compound, symmetry, case, method, remark, surface energy [J/m²], expt.
zirconium osmium platinum antimonide (Zr2OsPtSb2), "P-4m2, no. 115", (112) slab, r2SCAN, -, 1.70, -
PtRuZrHfSb2(011) slab, "Pmm2, no. 25", -, r2SCAN, may be polar, 1.70, -
GaZn2O2N(130) slab, "Cmc21, no. 36", -, r2SCAN, -, 1.37, -
AuBSe2, Pna21, (120) surface, r2SCAN, -, 0.14, -
aluminum perrhenate(301) slab, "Ia-3, no. 206", -, r2SCAN, perhaps lowered by a distortion, 0.47, -
zirconium sulfide (Zr3S4), "Cmmm, no. 65", (111) slab, r2SCAN, -, 0.78, -
TaTi2MgLiC2O3(001) slab, "P21/m, no. 11", -, r2SCAN, -, 1.41, -
ZrRu2, P63/mmc, (0001) surface, r2SCAN, -, 2.67, -
strontium titanium oxide (SrTi3O7), "P21/m, no. 11", (001) slab, r2SCAN, -, 1.04, -
baddeleyite-type TiO2, P21/c, (001) surface, r2SCAN, -, 1.11, "TiO2 (rutile, P42/mnm): mean surface energy 2.2 J/m² (anhydrous surface)"
strontium neodymium telluride (SrNd2Te4), "P2/m, no. 10", (10-1) slab, r2SCAN+rVV10, -, 0.49, -
TaSn2Pb4AsO13(010) slab, "Pc, no. 7", -, r2SCAN, -, 0.87, -
GaBeAsTe(11-21) slab, "P3m1, no. 156", -, r2SCAN, may be polar, 0.69, -
copper hafnium telluride (Cu2HfTe3), "Cc, no. 9", (010) slab, r2SCAN, perhaps lowered by a distortion, 0.21, -
Bi2OI4(120) slab, "P-1, no. 2", -, r2SCAN+rVV10, -, 0.19, -
Nb2Ni intermetallic, "I4/mcm, no. 140", "(211) slab, without spin polarization", r2SCAN, -, 2.45, -